Simulation summary

Compound; Symmetry; Case; Functional; Remark; Lattice part of the thermal conductivity at 300 K with 1 × 10²¹ defects per cm³ [W/(m K)]
4H-SiC; P63mc; Si-site K (K_Si), 4H, site Si_k, q = +1, 2S = 2, no phonon-carrier scattering, directional avg.; PBEsol (partly with r²SCAN force constants) + T-matrix and Boltzmann transport; "the same calculation in r2SCAN missed its lab check on dopants that give free carriers; the defect's scattering is probably a little low; leaves out scattering by the defect's spin or reorientation; rough, as it's largely extrapolated to long waves; from a small supercell, whose images affect the defect strongly"; 37.9